DFT results

Crystal & Space group & Case & Theory & Remark & Result & expt. \\
\hline
ZrMnSr2O6 & No. 225 & (210) slab & r2SCAN+U & - & surface energy 1.6 J/m2 & - \\
CoPSe & Pbca & - & r2SCAN+rVV10 & - & density 6.41 g/cm³; energy above competing phases -54 meV/atom; cohesive energy 4.25 eV/atom & density = 6.39 g/cm³ (pararammelsbergite type, 298 K, X-ray density) \\
AuRb5I4 & No. 139 & temperature: 300, bands: hse06, carriers: holes, doping: 19 & perturbation theory (r2SCAN) & - & electronic permittivity, as AMSET was given it 2.9 & - \\
Ta2KTe4 & No. 25 & - & r2SCAN+rVV10 & - & formation energy -0.6 eV/atom & - \\
Co3Fe2Si & No. 164 & (01-12) slab & r2SCAN & - & surface energy 2.4 J/m2 & - \\
Ga3Co6Mn6Ge & No. 160 & - & r2SCAN & - & net magnetic moment 0.8 μB/atom & - \\
Hf3InC2 & P63/mmc & - & phonons alone in r2SCAN, at 300 K & - & mean free path of electrons at 300 K in r2SCAN 13.1 nm & - \\
NdBa2SbO6 & No. 148 & - & HSE06 & 4f levels left out & computed least direct gap 5.91 eV; computed band gap with spin-orbit coupling 5.81 eV & - \\
palmierite-type Ba3Nb2O8 & R-3m & - & r2SCANh & - & formation energy -3.2 eV/atom & - \\
Ga4SrLi & No. 187 & - & r2SCAN & - & net magnetic moment 0.0 μB/atom & - \\
ordered AgInTe0.5Se1.5 & No. 5 & - & r2SCAN+rVV10 & - & formation energy -0.4 eV/atom & - \\
SnAg2Mg & No. 225 & (211) slab & r2SCAN & - & work function 4.2 eV & - \\